Simulation summary

crystal, system, method, remark, result
"C dangling bond (backed by three Si, a C adatom over a second-layer C) near the interface of SiO2 on the polar faces of 4H-SiC", "0.4 Å into the amorphous SiO2 from interface 1, the Si face, (0001), of 4H-SiC against SiO2, Fermi level at the VBM of 4H-SiC, against H2 molecules", HISS, one site in one model; not checked against measurements, "defect formation energy from the H-passivated site, charge state +1 -0.41 eV; defect formation energy from the H-passivated site, charge state 0 2.43 eV; defect formation energy from the H-passivated site, charge state -1 6.22 eV"
germanium dangling bond back-bonded to three germanium atoms near the interface of GeO2 with Ge(111), "1.0 Å into the Ge from interface 1, Fermi level at the VBM of Ge, against H2 molecules", HSE06, one site in one model; not checked against measurements, "defect formation energy from the H-passivated site, charge state +1 1.01 eV; defect formation energy from the H-passivated site, charge state 0 0.78 eV; defect formation energy from the H-passivated site, charge state -1 0.91 eV"
interface model 3 of SiO2 on Si(001), "Si dangling bond (backed by three Si, a model of the Pb1 centre) near the interface, 1.1 Å into the Si from interface 1, Fermi level at the VBM of Si, against H2 molecules", HISS, one site in one model; not checked against measurements, "defect formation energy from the H-passivated site, charge state +1 0.90 eV; defect formation energy from the H-passivated site, charge state 0 1.12 eV; defect formation energy from the H-passivated site, charge state -1 2.53 eV"
N(Si)2 dangling-bond defect near the Si(001)/Si2N2O interface, "4.6 Å into the amorphous Si2N2O from interface 1, Fermi level at the VBM of Si, against H2 molecules", HSE06, one site in one model; not checked against measurements, "defect formation energy from the H-passivated site, charge state 0 2.38 eV; defect formation energy from the H-passivated site, charge state -1 2.09 eV"
N dangling bond (backed by two Si) near the interface of nitrided SiO2 on Si0.75Ge0.25(110) strained to Si, "0.2 Å into the Si0.75Ge0.25 from interface 2, Fermi level at the VBM of Si0.75Ge0.25, against H2 molecules", r2SCAN, one site in one model; the defect moves or rebonds away from this site; not checked against measurements, "defect formation energy from the H-passivated site, charge state +1 0.91 eV; defect formation energy from the H-passivated site, charge state 0 1.04 eV"
C dangling bond back-bonded to three Si atoms near the Al2O3/4H-SiC(0001) interface, "1.0 Å into the 4H-SiC from interface 2, the C face, (000-1), of 4H-SiC against Al2O3, Fermi level at the VBM of 4H-SiC, against H2 molecules", r2SCAN, one site in one model; not checked against measurements, "defect formation energy from the H-passivated site, charge state 0 1.89 eV; defect formation energy from the H-passivated site, charge state -1 2.91 eV"
a Si dangling bond (backed by two N and one O) near the interface of SiO2 on Si3N4, "0.7 Å into the amorphous Si3N4 from interface 2, Fermi level at the VBM of amorphous Si3N4, against H2 molecules", HSE06, one site in one model; its depth differs with its charge; not checked against measurements, "defect formation energy from the H-passivated site, charge state +1 -0.28 eV"
an N dangling bond (backed by two Si) near the interface of Si3N4 on the polar faces of Al0.25Ga0.75N, "3.4 Å into the amorphous Si3N4 from interface 2, the N face, (000-1), of Al0.25Ga0.75N against Si3N4, Fermi level at the VBM of Al0.25Ga0.75N, against H2 molecules", r2SCAN, one site in one model; not checked against measurements, "defect formation energy from the H-passivated site, charge state 0 1.93 eV; defect formation energy from the H-passivated site, charge state -1 3.45 eV"
near-interface O dangling bond back-bonded to three Hf for amorphous HfO2 on monolayer MoS2, "1.5 Å into the amorphous HfO2 from interface 2, Fermi level at the VBM of monolayer MoS2, against H2 molecules", HSE06+D3(BJ), one site in one model; not checked against measurements, "defect formation energy from the H-passivated site, charge state 0 2.73 eV; defect formation energy from the H-passivated site, charge state -1 3.10 eV"
SiO2 on pseudomorphic Si0.5Ge0.5(001) with the in-plane lattice constant of Si, "Si dangling bond (backed by two Si and one Ge, a model of the Pb1 centre) near the interface, 1.0 Å into the Si0.5Ge0.5 from interface 1, Fermi level at the VBM of Si0.5Ge0.5, against H2 molecules", HISS, one site in one model; not checked against measurements, "defect formation energy from the H-passivated site, charge state +1 1.42 eV; defect formation energy from the H-passivated site, charge state 0 1.13 eV; defect formation energy from the H-passivated site, charge state -1 1.95 eV"
three-Ga-backed N dangling-bond trap near the Al2SiO5-on-GaN(0001) interface, "1.2 Å into the GaN from interface 2, the N face, (000-1), of GaN against Al2SiO5, Fermi level at the VBM of GaN, against H2 molecules", r2SCAN, one site in one model; not checked against measurements, "defect formation energy from the H-passivated site, charge state +1 2.16 eV; defect formation energy from the H-passivated site, charge state 0 2.46 eV; defect formation energy from the H-passivated site, charge state -1 3.59 eV"
a Ga dangling bond (backed by two As and one O) near the interface of Al2O3 on cation-terminated In0.5Ga0.5As(001), "0.3 Å into the In0.5Ga0.5As from interface 2, the lower cation-terminated (001) face of In0.5Ga0.5As against Al2O3, Fermi level at the VBM of In0.5Ga0.5As, against H2 molecules", HSE06, one site in one model; not checked against measurements, "defect formation energy from the H-passivated site, charge state +1 -0.45 eV; defect formation energy from the H-passivated site, charge state 0 0.72 eV"
N3≡Ga• dangling bond near the Si3N4/GaN polar-face interfaces, "0.6 Å into the GaN from interface 1, the Ga face, (0001), of GaN against Si3N4, Fermi level at the VBM of GaN, against H2 molecules", HISS, one site in one model; the defect moves or rebonds away from this site; not checked against measurements, "defect formation energy from the H-passivated site, charge state -1 4.00 eV"
Ga dangling bond with two As and one O back-bond near the Al2O3/Ga-terminated GaAs(001) interface, "0.7 Å into the GaAs from interface 1, the upper cation-terminated (001) face of GaAs against Al2O3, Fermi level at the VBM of GaAs, against H2 molecules", r2SCAN, one site in one model; not checked against measurements, "defect formation energy from the H-passivated site, charge state +1 0.07 eV; defect formation energy from the H-passivated site, charge state 0 0.85 eV; defect formation energy from the H-passivated site, charge state -1 1.76 eV"
Si DB with three Si nearest neighbours near the interface of Si(001)/SiO2/HfO2:La, "0.7 Å into the Si from interface 1, the upper (001) face of Si against SiO2, Fermi level at the VBM of Si, against H2 molecules", HSE06, one site in one model; not checked against measurements, "defect formation energy from the H-passivated site, charge state +1 1.05 eV; defect formation energy from the H-passivated site, charge state 0 1.07 eV; defect formation energy from the H-passivated site, charge state -1 1.95 eV"
an O dangling bond (backed by two Al) near the interface of amorphous Al2O3 on monolayer WSe2, "1.5 Å into the amorphous Al2O3 from interface 1, Fermi level at the VBM of monolayer WSe2, against H2 molecules", r2SCAN+rVV10, one site in one model; not checked against measurements, "defect formation energy from the H-passivated site, charge state -1 1.10 eV"